Simulation summary

[PBE] ordered Sn0.5Ge0.5O2 [Cmmm, orthorhombic]: bulk modulus = 188 GPa
[MACE-MPA-0+D3(BJ) (machine-learned potential)] CsRbPb2Br6 [P4/mmm]: bulk modulus = 21 GPa
[rev-vdW-DF2] SnO (tin(II) oxide) [P4/nmm, tetragonal], in the PbO lattice: bulk modulus = 17 GPa [expt.: unstrained SnO (P4/nmm): bulk modulus = 35 GPa]
[PET-OMat-S (machine-learned potential)] Co3IrSi4 [R3, rhombohedral]: bulk modulus = 220 GPa
[PBE+SOC] TiPtSi [F-43m, cubic]: bulk modulus = 166 GPa
[r²SCAN] SiGe [P-3m1]: bulk modulus = 85 GPa
[PET-OMat-S (machine-learned potential)] MgY2NiAg [Cmmm, orthorhombic]: bulk modulus = 60 GPa
[MACE-MPA-0 (machine-learned potential)] RuNi3GeSi3 [Pm, monoclinic]: bulk modulus = 164 GPa
[PET-MAD-S 1.6+D3(BJ) (machine-learned potential)] Hf3ZrSe5Te3 [Pm]: bulk modulus = 30 GPa
[PBEsol] Ba2LaNbO6 [C2/m, monoclinic]: bulk modulus = 130 GPa
[MACE-MPA-0 (machine-learned potential)] Ru5Pt3Ni2 [P2/m]: bulk modulus = 279 GPa
[MACE-MPA-0 (machine-learned potential)] WGeSi [C2/m]: bulk modulus = 234 GPa
[MACE-MPA-0 (machine-learned potential)] Ta2TiCN2 [Pm, monoclinic]: bulk modulus = 244 GPa
[MACE-MPA-0 (machine-learned potential)] TaW5Mo2 [Pm, monoclinic]: bulk modulus = 343 GPa
[MEAM (force field)] MnFe2 [Cmme, orthorhombic]: bulk modulus = 161 GPa
[PBEsol] Ca4Bi2O [I4/mmm, tetragonal]: bulk modulus = 49 GPa